Calculated properties

Crystal, Symmetry, System, Functional, Remark, Result
alpha-Al₂O₃, R3̄c, "hydrogen-yttrium pair (Hᵢ–Y_Al), charge 0, spin 1/2, about C1 symmetry, nucleus: Al with 6 O at 1.87 to 1.97 Å and 1 H at 1.91 Å, 1.91 Å from the atom with the most spin", PBEsol on HSE06 geometries, "this charge is never the stable one; the sign means little, as η is near 1", quadrupole coupling eQVzz/h of ²⁷Al -1.56 MHz
wurtzite AlN, P6₃mc, "vacancy-beryllium pair (V_N–Be_Al), charge +1, spin 1/2, about Cs symmetry, nucleus: Al with 3 N at 1.82 to 1.83 Å, 3.45 Å from the atom with the most spin", PBEsol on HSE06 geometries, -, quadrupole coupling eQVzz/h of ²⁷Al 26.1 MHz; net spin on the atom (in its Voronoi cell) 0.142 electrons
m-HfO₂, -, "niobium-aluminum pair (Nb_Hf–Al_Hf), charge -1, spin 1/2, about C1 symmetry, nucleus: Al with 6 O at 1.85 to 2.11 Å, part of the defect, 3.77 Å from the atom with the most spin", r2SCAN on HSE06 geometries, -, quadrupole coupling eQVzz/h of ²⁷Al -2.94 MHz; net spin on the atom (in its Voronoi cell) 0.001 electrons
monoclinic ZrO2, P21/c, "Al on Zr's site next to Si on Zr's site, charge 0, spin 1/2, about C1 symmetry, nucleus: Al with 6 O at 1.87 to 2.02 Å, part of the defect, 4.98 Å from the atom with the most spin", DFT-HSE06, "a lower, rearranged state exists", quadrupole coupling eQVzz/h of ²⁷Al 5.86 MHz; field-gradient asymmetry η 0.41; net spin on the atom (in its Voronoi cell) 0.000 electrons
3C-SiC, F-43m, "Al on Si's site next to Al on Si's site, 3C polytype, charge -1, spin 1/2, about C2v symmetry, nucleus: Al with 4 C at 1.96 to 2.01 Å, part of the defect, 2.01 Å from the atom with the most spin, mean of 2 alike", r2SCAN on HSE06 geometries, -, quadrupole coupling eQVzz/h of ²⁷Al 7.53 MHz; net spin on the atom (in its Voronoi cell) 0.027 electrons
wurtzite GaN, P6₃mc, "manganese-aluminum pair (Mn_Ga–Al_Ga), charge +1, spin 3/2, about C1 symmetry, nucleus: Al with 4 N at 1.88 to 1.90 Å, part of the defect, 3.21 Å from the atom with the most spin", DD-PBE0 on HSE06 geometries, "the sign means little, as η is near 1", quadrupole coupling eQVzz/h of ²⁷Al -1.63 MHz